| Formula | Space group | Case | Method | Remark | Result |
|---|---|---|---|---|---|
| amorphous silicon oxycarbide with 9% C and no H (modelled as Si42C10O64) | - | reaction Si-O + HBr → Si-Br + H-O of one molecule with one Si-O bond, at one 1.67 Å bond picked as typical, with the attacked Si bonded to 3 O and 1 C, and the leaving O to 2 Si at an angle of 131° to the bond, with the molecule beside it, before it reacts | r2SCAN+rVV10 | the glass is a bond-switching model | Bader charge of the attacked Si 3.09 e; Bader charge of the leaving O -1.62 e; Bader charge of the molecule's Br -0.30 e; Bader charge of the transferred H 0.28 e |
| rearranged form of bare monoclinic HfO2(001), then modified (O replaced by 2 F: 8.5 per nm²) | - | recoil ejection of F from the surface, kick along the outward normal to the F atom, which has 3 F-Hf bonds to the surface and lies 2.54 Å below the highest atom, 1.06 nm² cell at 0 K | r2SCAN | not checked against measurements | frozen-atom removal energy (to take neutral F far away with every atom frozen) 7.50 eV |
| vacancy-compensated N-doped HfO$_{2}$ in the antipolar Pbca phase (anion sites 3.12% N, O sites 1.56% vacant) | - | in-plane lattice fixed to that of the (111)-oriented polar phase under -2% biaxial strain, own lowest-energy orientation, Hf$_{32}$O$_{61}$N$_{2}$ supercell | r2SCAN+rVV10 | not checked against measurements | shortest edge of the pseudocubic cell 4.959 Å; middle edge of the pseudocubic cell 5.038 Å; longest edge of the pseudocubic cell 5.180 Å |
| o-ZrO$_{2}$ (Pca2_1) anion-doped with S on 3.12% of the anion sublattice | - | unclamped Zr$_{32}$O$_{62}$S$_{2}$ supercell, homogeneous polarization inversion via centrosymmetric Pbcm, O shifting across the cation planes | r2SCAN+rVV10 | - | mean travel of the anions relative to the cations 0.613 Å; effective charge of an anion over its travel -2.04 e |
| 4H-silicon carbide | No. 186 | beryllium-hydrogen pair (Be$_{Si}$–H$_{i}$), 4H polytype, charge 0, spin 1/2, on the quasi-cubic site of Si, about C1 symmetry, nucleus: Be with 1 H at 1.65 Å and 3 C at 1.74 to 1.93 Å, part of the defect, 1.93 Å from the atom with the most spin | PBEsol on HSE06 geometries | - | isotropic ⁹Be hyperfine coupling a 1.63 MHz; axial ⁹Be hyperfine coupling b (A∥ = a + 2b) -0.98 MHz; quadrupole coupling eQVzz/h of ⁹Be 1.96 MHz; net spin on the atom (in its Voronoi cell) 0.032 electrons |
| dissociation of adsorbed N$_{2}$H$_{4}$ into adsorbed NH$_{2}$NH and H on Ir(211) with 1.6 preadsorbed Cp ligands per nm² | - | in-plane cell area 1.82 nm² | harmonic transition-state theory on RPBE//rev-vdW-DF2 | - | log10 of the forward rate constant in s⁻¹ (200 °C) 7.5; log10 of the forward rate constant in s⁻¹ (300 °C) 8.5; log10 of the forward rate constant in s⁻¹ (400 °C) 9.1; log10 of the backward rate constant in s⁻¹ (300 °C, per site at unit coverages) 0.7 |
| pristine AlN(10-10) | - | ordered monolayer of the sulfonic acid C10H5F17O3S (R-SO3H → RSO3* + H*, R = 1H,1H,2H,2H-perfluorodecyl, H* on a surface anion), areal density 2.59 nm⁻², 2-molecule supercell | optB88-vdW on rev-vdW-DF2 geometries | this kind of calculation missed its lab check; such changes were mostly too negative | change in work function on coating (the step in the vacuum level, with no band bending) 0.23 eV |
| amorphous hydrogenated silicon with 10 at.% hydrogen content (simulated as H$_{12}$Si$_{108}$) | - | reaction Si-Si + HBr → Si-Br + H-Si of one molecule with one Si-Si bond, one typical bond, r = 2.35 Å, CN = 4 for the attacked Si and 4 for the leaving Si, all neighbors Si, leaving-atom angles to the bond 98°/100°/102° | r2SCAN+rVV10 | this method missed its lab check on reaction energies; a learned potential made the glass; some cells of the glass have a lower form; the molecule splits at another bond first | free energy of reaction (each gas at 1 bar, 25 °C) 2.44 eV; free energy of reaction (each gas at 1 bar, 400 °C) 3.03 eV; free energy of reaction (each gas at 1 bar, 900 °C) 3.79 eV |
| ordered Hf$_{0.5}$Zr$_{0.5}$O$_{2}$ | No. 7 | oxygen divacancy (V$_{O}$–V$_{O}$), two O sites: 2 Hf + 2 Zr at d̄ = 2.19 Å, and 2 Hf + 2 Zr at d̄ = 2.19 Å, M = 1 μB (q = -1), 0 μB (q = -2), metastable at q = -2 | HSE06 | one charge is never the lowest (negative U); such energies were too low in their lab check | vertical photoionization energy (electron release from charge -2) 1.14 eV |
| single nitrogen adatom on a bare NiAl(110) surface | - | - | r2SCAN+rVV10 | - | distance to the nearest Ni atom (at the easiest hop's saddle) 1.76 Å; height above the clean surface's outermost atom (at the easiest hop's saddle) 0.93 Å; Bader charge (at the easiest hop's saddle) -1.58 e; magnitude of its Hirshfeld spin moment (at the easiest hop's saddle) 0.00 μB |
| germanium monotelluride | No. 160 | polar rhombohedral structure, uniaxial tension along [2-1-10], other stresses relaxed | r2SCAN | - | strain energy (at 1% tensile strain) 0.6 meV/atom; strain energy (at 2.5% tensile strain) 3.6 meV/atom |
| amorphous In-Ga oxide (In:Ga = 1:2) | - | O atom (bonded to 3 Ga; 3.06 Å from the defect) at interstitial H (charge -1; as a hydroxyl; nearest metals Ga at 2.5 Å, In at 2.7 Å, Ga at 2.8 Å, Ga at 3.0 Å and In at 3.1 Å) | r2SCAN | not checked against measurements; a learned potential made the glass; metals trap two of the electrons, and in HSE06 such forms are almost never as stable as charge +1; without the cell's charged background, about 0.2 eV higher per unit of positive charge; with the core hole its sign may differ | initial-state O 1s binding-energy shift (relative to its element's mean in the defect-free film) -0.24 eV; initial-state O 1s binding-energy shift (relative to the same atom without the defect) -0.16 eV |
| gallium(III) arsenide | - | gallium-hydrogen pair (Ga$_{As}$–H$_{i}$), lowest-energy configuration for each charge state | r2SCAN | - | transition level above valence band (0/-1) 0.28 eV; pressure coefficient of the transition level's height above the valence band (0/-1) -3 meV/GPa; pressure coefficient of the transition level's depth below the conduction band (0/-1) 113 meV/GPa |
| Ti(CH$_{3}$)Cl$_{3}$* → TiCl$_{3}$* + CH$_{3}$* on Al-terminated Al$_{3}$Ti(110) with 5.7 C$_{2}$H$_{5}$ nm⁻² preadsorbed | - | in-plane cell area 1.4 nm² | optB88-vdW//rev-vdW-DF2 | the same calculation in rev-vdW-DF2 missed its lab check on clean surfaces' barriers; the program warned about an electronic state; the layer rearranges into a higher form than its reference, and a lower one may exist; a lower path may have been missed; only an estimate, as no saddle converged | energy of the transition state relative to the gas-phase reactant 1.46 eV |
| H-saturated diamond(111) | - | reaction NH2(g) + H* → NH3(g) (abstraction by a radical) at a surface C atom, A = 0.88 nm² per surface cell | RPBE//r2SCAN+rVV10 | not checked against measurements | adsorption energy before reaction (negative if bound) 0.00 eV; reaction energy (from the separated reactants to the separated products) -0.54 eV; reaction energy (from the separated reactants to the adsorbed products, before desorption) -0.52 eV; desorption energy of the gaseous product -0.03 eV |
| 2×1-reconstructed Si(100) slab with both atoms of every dimer singly H-terminated | - | surface Si atom (bonded to 3 Si, and to V of the adsorbate; level with the adsorbate-free surface's top heavy atom) beside the adsorbed product of the step Si-H* + VO(OiPr)3 → Si-VO(OiPr)2* + iPrOH, 0.85 nm⁻² coverage | r2SCAN on r2SCAN+rVV10 geometries | the product may have lower forms | Bader charge of Si (ground state) -0.03 e; Bader charge of Si (with the core hole, counting its charge) -1.30 e |
| hafnon (hafnium orthosilicate) | - | germanium substituting for hafnium (Ge$_{Hf}$), net spin moment: 1 μB for charge +1, 0 μB for charge 0 | HISS + one-dimensional multiphonon theory with HSE06 coupling | other routes probably dominate; such values missed their lab check badly, and real capture can be far faster | direct multiphonon capture cross-section at 300 K (hole capture at charge 0) 1.7e-17 cm² |
| thermal ALD of Ni on Ni(111) from NiCp(NO), then NH3, then H2 | - | doses: 10 Pa for 2 s then 100 Pa for 10 s then 100 Pa for 10 s, with 5 s purges | a mean-field microkinetic model on RPBE//rev-vdW-DF2 (worse than guessing on published processes) | this model missed its lab check; the model has no sink for the precursor's carbon, so any that stays limits growth | lowest temperature of the ALD window (scanned from 50 to 400 °C) 200 °C |
| N on O's site near the interface of amorphous HfO2 on amorphous InGaZn4O7 | - | 0.7 Å into the amorphous HfO2 from interface 2, at a site bonded to 3 Hf | HISS | one site in one model; a metastable level in HSE06; includes a wider rearrangement of the stack; not converged with the cell's size; the same calculation in HSE06 missed its lab check | transition level above valence band of amorphous InGaZn4O7 (+2/+1) 2.82 eV |
| amorphous indium gallium zinc oxide with an atomic ratio of In:Ga:Zn = 2:1:1 | - | O atom (neighbours Ga at 1.89 Å (which has 5 O), In at 2.14 Å (6 O), In at 2.18 Å (6 O), In at 2.48 Å (6 O)), defect-free quenched configuration #8, spectral broadening 1 eV, measured ZnO peak used as the energy calibration standard | r2SCAN with half a core hole | such values missed their lab check; a learned potential made the glass | onset of the O K-edge absorption (where the cross-section reaches 0.25 Mb) 531.88 eV; centroid of the O K-edge absorption (over 528 to 548 eV) 538.63 eV; peak energy of the O K-edge absorption (1st of 3 peaks) 533.9 eV; peak energy of the O K-edge absorption (2nd of 3 peaks) 536.4 eV; peak energy of the O K-edge absorption (3rd of 3 peaks) 539.0 eV |
| SiH3CH3 adsorbed on Si-terminated IrSi(011) (axes b < a < c) precovered with 4.4 PF3 per nm² | - | in-plane cell area 1.57 nm² | rev-vdW-DF2 | - | net Bader charge on the adsorbate 0.02 e; work function change on adsorption 0.10 eV; highest harmonic wavenumber of the adsorbate 3033 cm-1 |
| antiferrodistortive strontium titanium oxide | - | gold substituting for titanium (Au$_{Ti}$), charge -3, atom: Sr with 10 O at 2.54 to 3.13 Å and 1 Au at 2.89 Å, 2.9 Å from the defect | r2SCAN ΔSCF | such values missed their lab check, which had only other elements | core-level Sr 3d binding-energy shift (relative to the perfect crystal) -0.38 eV; initial-state part of the Sr 3d shift (relative to the perfect crystal) -0.19 eV; final-state (screening) part of the Sr 3d shift (relative to the perfect crystal) -0.19 eV |
| 2H-molybdenum ditelluride | No. 194 | gadolinium substituting for molybdenum (Gd$_{Mo}$) | r2SCAN+rVV10 | the spin is unsure | unpaired electrons outside 4f shells (charge 0) 1; unpaired electrons outside 4f shells (charge -1) 2; unpaired electrons outside 4f shells (charge -2) 1; unpaired electrons outside 4f shells (charge -3) 0.0 |
| corundum (aluminium oxide) | - | chlorine-silicon pair (Cl$_{O}$–Si$_{Al}$), charge -1, spin 1/2, about C1 symmetry, nucleus: O with 1 Si at 1.87 Å and 3 Al at 1.88 to 1.95 Å, 1.87 Å from the atom with the most spin | HSE06 | - | net p spin on the atom (in its PAW sphere) 0.025 electrons |